Q: What does r²SCAN give for the (100) orthorhombic AgGaS₂ surface (S termination above Ag, from the bulk band edges)?
A: The ionization potential (IP) is 6.31 eV.

Q: What does r²SCAN give for diffusion of O-site S via O vacancies in MgO (No. 225) (rock-salt, net charge 0)?
A: The migration energy (Em) for three-dimensional transport is 4.96 eV and the highest solute-jump saddle-point energy Esp is 4.96 eV.

Q: What does r2SCAN with HSE06 band edges give for a C vacancy defect in rhombohedral Al₄C₃ (No. 166) (growth environment most conducive to this defect, lattice site 6c (0, 0, 0.22)) (remark: further charges may be stable)?
A: The defect formation energy at the valence band maximum (q = +2) is -0.51 eV, the defect formation energy at the valence band maximum (q = +1) is 1.06 eV, the defect formation energy at the valence band maximum (q = 0) is 3.02 eV, the defect formation energy at the valence band maximum (q = -1) is 5.34 eV and the defect formation energy at the valence band maximum (q = -2) is 8.06 eV.

Task: estimate the r2SCAN with HSE06 band edges result for La incorporated on the Sr sublattice in Sr₄RhTaO₈ (No. 65) (most favourable growth environment for this defect, position 4i, (x, y, z) = (0, 0.35, 0)).
Answer: defect formation energy at the valence band maximum (q = +1) -1.08 eV, defect formation energy at the valence band maximum (q = 0) 1.89 eV and defect formation energy at the valence band maximum (q = -1) 4.90 eV

Task: estimate the r²SCAN result for the random-alloy phase of Ba₂Ta₁₁Nb₄O₃₂ (No. 148).
Answer: ⟨dNN(Ta–O)⟩ 2.04 angstrom and ⟨dNN(Nb–O)⟩ 2.05 angstrom

Task: estimate the r2SCAN with HSE06 band edges result for a S vacancy defect in monoclinic NaSbS₂ (No. 15).
Answer: zero-phonon energy for electron capture at a centre of charge +2 1.24 eV, Franck–Condon relaxation energy on electron trapping by the +2 charge state 0.49 eV, mean energy of the phonons coupled to electron capture by a center of charge +2 15 meV, lower bound on the HR factor for electron capture at charge +2 31.9, classical nonradiative multiphonon (NMP) barrier for electron capture in charge state +2 0.28 eV and PL peak position for radiative electron capture by the +2 charge state 0.75 eV

Q: What does r2SCAN+rVV10 with HSE06 band edges give for N on S's site in RbYS2 (R-3m)?
A: The (0/-1) CTL above the VBM is 0.93 eV and the (0/-1) CTL below the CBM is 2.33 eV.

Q: What does r2SCAN with HSE06 band edges give for F on O's site in pre-perovskite PbTiO3 (I4/m) (site 8h at 0.26 0.55 0) (remark: further charges may be stable)?
A: The E_ZPL (hole capture, initial charge 0) is 2.93 eV, the relaxation energy E_rel (hole capture, initial charge 0) is 0.77 eV, the mean energy of the phonons coupled to hole capture by a centre of charge 0 is 79 meV, the lower bound on the Huang–Rhys factor S for hole capture in charge state 0 is 9.8, the crossing-point barrier for nonradiative multiphonon hole capture by the center in charge state 0 is 1.50 eV and the emission peak energy for radiative hole capture in charge state 0 is 2.16 eV.

Task: estimate the r²SCAN result for a small electron polaron in SrGaAlS₄ (No. 125) (remark: no self-trapped carrier was found).
Answer: E_trap 0.00 eV

Task: estimate the HSE06 result for interstitial Sr in Sr₃WN₄ (No. 31) (remark: further charges may be stable).
Answer: (+2/+1) CTL above the VBM 2.34 eV, (+2/+1) CTL below the CBM 0.79 eV, (+1/0) CTL above the VBM 2.37 eV and (+1/0) CTL below the CBM 0.76 eV

Q: What does r2SCAN+rVV10 with HSE06 band edges give for N incorporated on the S sublattice in Ba₃TiS₅ (No. 140) (position 16l, fractional coordinates 0.15, 0.65, 0.35, optimal growth conditions for incorporating the defect)?
A: The defect formation energy at the valence band maximum (q = +1) is 2.55 eV and the defect formation energy at the valence band maximum (q = -1) is 3.30 eV.

Q: What does r2SCAN with HSE06 band edges give for N on S's site in marcasite FeS2 (Pnnm) (in the growth that favours it most)?
A: The formation energy with the Fermi level at midgap is 3.10 eV.

Task: estimate the r2SCAN with HSE06 band edges result for Ce on Hf's site in HfO2 (Pca21) (remark: further charges may be stable).
Answer: full width at half maximum of the emission band at room temperature for hole capture at charge -1 0.65 eV

Q: What does r²SCAN give for the (001) BaCrS₂ surface (No. 129) (S termination above Ba)?
A: The sphere-integrated magnetic moment of the topmost chromium atoms is 3.28 Bohr magnetons.

Task: estimate the r2SCAN+rVV10 result for the (100) MgCd₄Te₅ surface (No. 119) (MgCd₄Te₅ termination above MgCd₄Te₅, from the bulk band edges).
Answer: ionization potential (IP) 5.63 eV

Q: What does r2SCAN with HSE06 band edges give for F on O's site in La6MoO12 (R-3) (site 18f at 0.04 0.18 0.89) (remark: further charges may be stable)?
A: The unpaired electron number in the q = +1 state is 0.00 and the unpaired electron number in the q = 0 state is 1.

Task: estimate the r2SCAN with HSE06 band edges result for Na incorporated on the Zr sublattice in ZrO₂ (No. 29) (remark: further charges may be stable).
Answer: unpaired electron number in the q = 0 state 1, unpaired electron number in the q = -1 state 0.00 and unpaired electron number in the q = -3 state 0.00

Task: estimate the r²SCAN result for a neutral O vacancy defect in ilmenite-type ZnSnO₃ (No. 148) (O-rich).
Answer: E_f (unrelaxed) 4.60 eV and change in total magnetization 0.0 Bohr magnetons

Q: What does r2SCAN+rVV10 give for the (011) GaAl₄Sb₅ surface (No. 44) (half a layer of Sb termination above Al, Sb, Al, Sb, Al, Sb and Al and, on the other side, half a layer of Sb termination above Ga)?
A: The mean surface energy γ is 0.98 J m-2 and the average isotropic surface stress (positive = tensile) is 0.6 N/m.

Task: estimate the r2SCAN+rVV10 result for 1T-NbS₂.
Answer: distance between the nearest niobium and sulfur atoms 2.48 angstrom

Task: estimate the r²SCAN result for CaBiCr₂O₈ (No. 119).
Answer: net magnetization 0.08 μB per atom

Q: What does r2SCAN with HSE06 band edges give for PbTi₃O₇ (No. 11)?
A: The p-type limit of EF − EV is 0.85 eV and the n-type Fermi-level limit below the conduction band edge is 0.48 eV.

Q: What does HSE06 give for C on Si's site next to Mg on Si's site in α-quartz SiO2 (P3221) (remark: C_Si–Mg_Si can rearrange into a lower defect)?
A: The pair binding energy (positive means attraction) for EF at midgap is 0.89 eV.

Task: estimate the r²SCAN result for the (010) ZrNb₅C₅ surface (No. 12) (ZrNb₅C₅ termination above ZrNb₅C₅).
Answer: vertical relaxation of surface zirconium (negative towards the centre of the slab) -0.02 angstrom and vertical relaxation of surface niobium (negative towards the centre of the slab) -0.17 angstrom